{"formula": "gaseous LaH(tBu)2⁻", "case": "doublet, rearranged, anion of: bis(tert-butyl)hydridolanthanum", "xc": "ωB97X-D3(BJ)", "shortest La-H distance [Å]": 2.233, "shortest La-C distance [Å]": 2.502}